1. MgTiPd4 in Cmmm, orthorhombic: DFT (PBEsol) mean density of states in a window of roughly ±0.2 eV centred on EF 0.585 states/eV per atom
2. Sc6RuSe2 in P-62m, hexagonal, with the lattice vectors of Sc6RuTe2: DFT (PBEsol) mean density of states in a window of roughly ±0.2 eV centred on EF 1.098 states/eV per atom
3. CrMn2Co in Fm-3m, cubic, +1.6% (110) biaxial strain: DFT (PBEsol) (remark: doubtful) mean density of states in a window of roughly ±0.2 eV centred on EF 0.355 states/eV per atom, avg. Fermi velocity vF 3.277 10⁵ m/s, spin polarization near the Fermi level 23.92 %, largest atomic spin magnetic moment 2.437 μB, E_MAE (easy axis > 0) -0.005 meV/atom, uniaxial magnetocrystalline anisotropy constant Ku (positive for easy axis) -0.075 MJ/m³
4. IrCo3 in Imm2: HSE06 hybrid DFT mean density of states in a window of roughly ±0.2 eV centred on EF 0.361 states/eV per atom, spin polarization near the Fermi level -21.33 %, largest atomic spin magnetic moment 2.089 μB